First-principles data

A complex of O-site C and an O monovacancy in hafnia [Pca21] (charge +1, spin 1/2, on the O site with 4 Hf at a mean 2.18 Å and the O site with 4 Hf at a mean 2.18 Å, about C1 symmetry, nucleus: Hf with 6 O at 1.99 to 2.84 Å and 1 C at 2.15 Å, 2.15 Å from the atom with the most spin) was studied in HSE06 (remark: this charge is never the stable one; the electron may be partly the host's own; the isotropic part lacks core polarization), where its principal ¹⁷⁷Hf hyperfine value (smallest in size) equals -13.2 MHz, its principal ¹⁷⁷Hf hyperfine value (middle in size) equals -14.4 MHz and its principal ¹⁷⁷Hf hyperfine value (largest in size) equals -15.9 MHz.